Calculated properties

* gas-phase dissociative electron attachment e⁻ + SbCl2(OEt) → SbCl(OEt)⁻ + Cl: B2GP-PLYP-D3(BJ)//ωB97X-D3(BJ) (remark: not checked against measurements) minimum energy thermochemically required for the reaction at 0 K 2.07 eV
* CH3C(CH2)C(CH3)CH3/Ru(10-11): rev-vdW-DF2 net Bader charge of the adsorbate -0.34 e, work function change upon adsorption at one adsorbate per 0.93 nm² -1.01 eV, harmonic ν_max of the adsorbate 3027 cm⁻¹
* rock-salt Al0.75Sc0.25N doped with 4.17 at.% In (cation basis), stress-free, one quasi-random Al34Sc12In2N48 cell: DFT-LDA (remark: not checked against measurements) lattice parameter a 4.166 Å
* amorphous Si2N2O with 1.7 NH2, 3.4 OH and 3.4 NH per nm², reaction N-H* + MoCl5 → N-MoCl4* + HCl at a full inhibitor layer of (dimethylamino)trimethylsilane (bound by SiMe3(NMe2) + H* → SiC3H9* + C2H7N; 2.5 per nm²), 1.18 nm² cell, gas at 10 Pa: transition-state theory on HSE06-D3(BJ)//r²SCAN+rVV10 (remark: not checked against measurements; its edge-sharing tetrahedra may be unusually reactive; its electronic state is in doubt; one patch of a glass that a learned potential made; the slab has a lower form; with estimated vibrations) log10 of the net rate per site in s⁻¹ at 250 °C, ignoring competing reactions -1.9, log10 of the net rate per site in s⁻¹ at 400 °C, ignoring competing reactions -2.2, log10 of the net rate per site in s⁻¹ at 550 °C, ignoring competing reactions -2.3
* Σ3 (111)[1-10] symmetric tilt grain boundary in bcc Mo, pulled along its normal at 0 K with the lateral lattice held, 30-site bicrystal 4.5 Å across at its narrowest with boundaries 14 Å apart, 520 eV cutoff: DFT (PBEsol) (remark: not checked against measurements; usually a few % past an instability) ideal strength in tension, taken as the highest normal stress 39.6 GPa
* formation of Ti(N(CH3)2)F3 and SiH3F from TiF4 and SiH3N(CH3)2 by gas-phase ligand exchange: transition-state theory with Eckart tunneling on ωB97M-V//ωB97X-D3(BJ) (remark: not checked against measurements; overstated, as the saddle lies below the reactants) log10(k∞/cm³ molecule⁻¹ s⁻¹) at 100 °C -16.0, log10(k∞/cm³ molecule⁻¹ s⁻¹) at 200 °C -15.8, log10(k∞/cm³ molecule⁻¹ s⁻¹) at 300 °C -15.7, log10(k∞/cm³ molecule⁻¹ s⁻¹) at 400 °C -15.5
* P adatom on a freestanding h-BN monolayer: dielectric-dependent range-separated hybrid r²SCAN (remark: the conduction band edge is a weakly bound state; such values missed their lab check) (+1/0) CTL below the CBM 5.78 eV, (0/-1) CTL below the CBM 2.23 eV
* cubic nickel disilicide (NiSi2) (Fm-3m), randomly distributed substitutional P on Si sites, 5.8 per 100 lattice sites, or 9% of the Si sites: r²SCAN on PBEsol geometries approximate Ni share of the projected DOS at the Fermi level 65 %, approximate Si share of the projected DOS at the Fermi level 30 %, approximate P share of the projected DOS at the Fermi level 5 %
* gaseous CoMe(CO)4: ωB97M-V//PBE0-D3(BJ) ground-state spin multiplicity (2S+1) 1
* 2H-WSe2 (P63/mmc) substitutionally doped with phosphorus to 5.0×10²⁰ cm⁻³ (1.56% of the selenium sites), bulk layered crystal, periodic array of neutral dopants, at the undoped r2SCAN+rVV10 lattice, no spin-orbit coupling: TASK on r²SCAN+rVV10 geometries (remark: the same calculation in HSE06 missed its lab check) calculated hole-induced band gap change in the pristine host (jellium model, equal carrier density) 0.003 eV
* beta-silicon nitride (P63/m), Zn_Si, charge 0, spin 1, about Cs symmetry, nucleus: Si with 4 N at 1.72 to 1.75 Å, 1.75 Å from the atom with the most spin, mean of 2 alike: hybrid DFT (HSE06) local spin population from Voronoi analysis 0.003 electrons, spin-up minus spin-down s occupation in the atom's PAW sphere -0.003 electrons, Np↑ − Np↓ in the atom's PAW sphere -0.007 electrons, integrated d spin density inside the atomic PAW sphere 0.007 electrons
* amorphous oxide with a metal composition of In:Ga:Zn = 2:2:1, O atom (bonded to 2 Ga and 1 Zn; 3.06 Å from the defect) at interstitial H (charge -1; as a hydroxyl; nearest metals Zn at 2.2 Å, In at 2.5 Å, In at 2.6 Å, Ga at 2.7 Å and Zn at 2.7 Å): DFT (r2SCAN) (remark: such values missed their lab check; a learned potential made the glass; metals trap two of the electrons, and in HSE06 such forms are almost never as stable as charge +1; includes a lasting rearrangement of the glass) ¹⁷O quadrupolar coupling constant C_Q 4.91 MHz, EFG asymmetry parameter η 0.60
* monoclinic hafnium oxide, (N_O–N_O) defect complex, charge +1, spin 1/2, on the O site with 3 Hf at a mean 2.08 Å and the O site with 3 Hf at a mean 2.08 Å, about C1 symmetry, nucleus: O with 3 Hf at 2.05 to 2.11 Å, 2.72 Å from the atom with the most spin: DD-PBE0 on HSE06 geometries isotropic part of the ¹⁷O hyperfine tensor -6.56 MHz, anisotropic part b of the ¹⁷O hyperfine interaction (A∥ = a_iso + 2b) -3.37 MHz, oxygen-17 quadrupole coupling constant (QCC) -0.86 MHz, local spin population from Voronoi analysis 0.019 electrons
* Cu2O(100) with 5.6 bridging OH per 100 Å² (model for the native oxide on copper), reaction RuCp2 → C10H9Ru* + H* (by C-H scission, and then H2O leaves to the gas, taking the surface's OH with it; RuCp2 = bis(cyclopentadienyl)ruthenium), 1.43 nm² cell: HSE06-D3(BJ)//r²SCAN+rVV10 (remark: r2SCAN+rVV10 missed its lab check on barriers; a lower path may exist) ΔE‡ (from the adsorbed state) 1.66 eV, transition-state energy referenced to the reactants at infinite separation 0.72 eV
* Ti(HBr)(NH)/TiN(100) with mixed N/Ti termination: rev-vdW-DF2 net Bader charge of the adsorbate -0.04 e, work function change upon adsorption at one adsorbate per 1.07 nm² 0.15 eV, harmonic ν_max of the adsorbate 3430 cm⁻¹
* amorphous oxide with a metal composition of In:Ga:Zn = 5:1:6, In atom (bonded to 5 O; 2.61 Å from the defect) at an O vacancy holding one H (charge -1; as H on metal; the missing O was bonded to 2 In and 2 Zn; nearest metals In at 1.6 Å, In at 1.9 Å, In at 2.5 Å, Zn at 2.5 Å and Zn at 2.8 Å): DFT (r2SCAN) (remark: not checked against measurements; a learned potential made the glass; it may ionize in a larger cell; metals trap two of the electrons, and in HSE06 such forms are almost never as stable as charge +1; includes a lasting rearrangement of the glass; without the cell's charged background, about 0.2 eV higher per unit of positive charge; with the core hole its sign may differ) initial-state indium 1s core-electron binding energy minus its mean value in the film without defects 0.10 eV, change in the atom's initial-state In 1s binding energy on introducing the defect 0.28 eV
* the reactant complex of the gas-phase ligand exchange AlCl3 + Si2H6 → AlHCl2 + SiH3SiH2Cl, singlet: r²SCAN-D4//ωB97X-D3(BJ) (remark: not checked against measurements) enthalpy relative to the separated reactants at 298 K -31.0 kJ mol⁻¹
* Sc3MgRu2 (P4/mmm), (001) top surface, current in that plane and perpendicular to [100], single crystal with fully diffuse surfaces: r²SCAN + a Boltzmann size-effect model (remark: not checked against measurements; its bulk resistivity comes from a calculation that missed its lab check) electrical resistivity as a 5 nm thin film at 295 K 17.5 μΩ cm, electrical resistivity as a 10 nm thin film at 295 K 15.4 μΩ cm, electrical resistivity as a 20 nm thin film at 295 K 14.0 μΩ cm
* anatase TiO2 with 4 Ta_Ti + 1 Ti vacancy per 16 f.u., lowest arrangement found, stress-free, space group C2: DFT (PBEsol) (remark: not checked against measurements) calculated electronic band gap 1.99 eV
* one added water molecule (whole or as two hydroxyls) in amorphous Ga-Zn oxide (Ga:Zn = 1:5), at a site beside a void where it rests at charge 0 as two hydroxyls, with O bonded to Ga at 1.83 Å, Zn at 1.89 Å, and O bonded to Zn at 1.97 Å, Zn at 2.07 Å, Fermi level at the conduction band minimum, against water vapour: HISS (remark: a learned potential made the glass; not checked against measurements, and a related check on crystals missed; without dispersion; one site in one model; includes a lasting rearrangement of the glass) formation energy of the defect in the 0 charge state -0.86 eV
* isolated system of one neutral palladium atom and one neutral gold atom, lowest electronic state found, head-on collision, by centre-of-mass energy: scalar-relativistic PBE0 (remark: not checked against measurements) internuclear separation at closest approach for E = 1 eV 2.005 Å, internuclear separation at closest approach for E = 3 eV 1.904 Å, internuclear separation at closest approach for E = 10 eV 1.723 Å, internuclear separation at closest approach for E = 30 eV 1.504 Å, internuclear separation at closest approach for E = 100 eV 1.233 Å, internuclear separation at closest approach for E = 300 eV 0.985 Å
* monoclinic gallium oxide, (Si_Ga–C_O) defect complex, in its lowest form at each charge: hybrid DFT (HSE06) (remark: not checked against measurements) hydrostatic strain-induced shift in formation energy for charge state q = -1 at ΔV/V = -1.5%, with EF at the valence band maximum 62 meV, hydrostatic strain-induced shift in formation energy for charge state q = -1 at ΔV/V = +1.5%, with EF at the valence band maximum -65 meV, formation energy at -2% (001) biaxial strain relative to the unstrained crystal, charge state -1, Fermi level at the valence band maximum 157 meV, formation energy at +2% (001) biaxial strain relative to the unstrained crystal, charge state -1, Fermi level at the valence band maximum -260 meV, strain-induced shift in formation energy for charge state q = -1 with EF at the valence band maximum, uniaxial stress along [100], ε = -1% 59 meV, strain-induced shift in formation energy for charge state q = -1 with EF at the valence band maximum, uniaxial stress along [100], ε = +1% -63 meV
* cubic copper (Cu) (Fm-3m), randomly distributed O interstitials, 2.9 per 100 lattice sites: DFT (PBEsol) typical O–O NN distance 4.28 Å, typical interatomic distance from oxygen to the closest copper atom 1.95 Å, typical Cu–Cu NN distance 2.46 Å
* the aqueous cleavage of the Si-O bond of Si(OH)-O at a corner of the cube Si8O12, whose other corners bear H (a cluster model of SiO2) by HF, 3 further explicit waters, etchant at 1 mol/L, associative path: LC-ωPBE-D3(BJ)/SMD//B3LYP-D4 (remark: this method missed its lab check) Gibbs free energy barrier at 25 °C (largest rise from the reactants or any preceding minimum) 62.0 kJ mol⁻¹, common logarithm of the transition-state theory (TST) rate per bond per second in 1 molar etchant at 25 °C 1.9
* wurtzite-structure Al0.75Sc0.25N with 8.33% of its cation sites occupied by Gd, stress-free, one quasi-random Al32Sc12Gd4N48 cell: r²SCAN+rVV10 effective coordination number of nitrogen 3.7, average bond distance of N to its bonded neighbors 1.951 Å
* Si0.5Ge0.5(100)-(2×1) slab with every dimer atom bonded to a single H, etch step (*Ge)2(*SiH)GeF + HF(g) + H2O(g) → (*Ge)2GeF2 + *SiH2 + H2O(g) (HF breaking the Ge-Si dimer bond, with H2O as the proton's relay), 1.22 nm² cell: RPBE//r²SCAN+rVV10 (remark: not checked against measurements; one random arrangement of the alloy) initial-state coadsorption energy E_coads for both molecules (negative values indicate binding) -0.42 eV, reaction energy ΔE = E(separated products) − E(separated reactants) -0.28 eV, energy of the adsorbed product state with respect to the separated reactants -0.26 eV, E_des(product) -0.02 eV
* freestanding Hf0.5Zr0.5O2 membrane with (111) faces and 5 cation layers, derived from the polar oIII polymorph (Pca2_1), polar axis c, Hf and Zr in alternate planes, with 1 × (O replaced by 2 F) on each face per 45 Å² cell: one-shot HSE06 on r²SCAN+rVV10 orbitals and geometries (remark: not checked against measurements; includes the effect of the field from its faces' net charge) surface excess energy per unit area, averaged over the top and bottom surfaces and referenced to the crystal and free HF and H2O at 0 K 0.496 J/m2, excess energy over the bulk monoclinic (P21/c) polymorph and free HF and H2O molecules at 0 K 206.8 meV per cation, reaction energy ΔEr of the pristine film with HF, releasing H2O, per O replaced by 2 F (negative if favourable) -2.263 eV
* amorphous oxide with a metal composition of In:Ga:Zn = 4:2:3, O atom (bonded to 1 In, 2 Ga and 1 Zn; 2.79 Å from the defect) at an O vacancy holding one H (charge +1; as H on metal; the missing O was bonded to 1 In, 1 Ga and 2 Zn; nearest metals Zn at 1.8 Å, Zn at 2.1 Å, In at 2.5 Å, Ga at 2.9 Å and Zn at 3.4 Å): LAK on r²SCAN geometries (remark: such values missed their lab check; a learned potential made the glass) ¹⁷O quadrupolar coupling constant C_Q 2.12 MHz
* isolated system of one neutral silicon atom and one neutral rhodium atom, lowest electronic state found, relative to the separate atoms: scalar-relativistic ωB97M-V (remark: not checked against measurements) potential energy of interaction with the atoms 1.1 Å apart 57.64 eV, potential energy of interaction with the atoms 1.2 Å apart 33.78 eV, potential energy of interaction with the atoms 1.3 Å apart 19.00 eV, potential energy of interaction with the atoms 1.4 Å apart 9.765 eV, potential energy of interaction with the atoms 1.5 Å apart 3.953 eV, potential energy of interaction with the atoms 1.6 Å apart 0.325 eV
* orthorhombic dinickel silicide (Ni2Si) (Pnma), (101) face, outer planes as cut: Si/Si/Ni/Ni at depths of 0.0/0.8/1.1/1.4 Å, axes: 5.0 × 3.7 × 7.0 Å: rev-vdW-DF2 (remark: not checked against measurements) work function 4.82 eV [measured: Ni2Si (Pnma): work function = 4.9 eV]
* pristine (0001) facet of α-phase Al2O3, Zn atom (bonded to 2 C, and to O and Al of the surface) of intact adsorbed ZnEt2, coverage 0.73 per nm²: HSE06 ΔSCF on r²SCAN+rVV10 geometries (remark: its lab check passed, but had no case like this; its calibration, in a metal, may not carry over; at best metastable, as a reacted form is lower) Zn 2p3/2 binding energy (referenced to the vacuum level of the adsorbate-free surface, calibrated to one measured line) 1027.79 eV
* amorphous SiBCN (hydrogen content 8 at.%, cell composition Si28B24N54C8H10), reaction B-N + H2O → B-OH + H-N of one molecule with one B-N bond, lowest found in a search over such bonds: rev-vdW-DF2 on r²SCAN+rVV10 geometries (remark: barely checked against measurements; the glass is a bond-switching model; this glass's gap and easiest reactions may be those of defects; probably about 0.2 eV too low, to judge by coupled cluster on molecules; the attacked bond doesn't fully break) saddle-point energy (isolated molecule + pristine glass taken as zero) -0.25 eV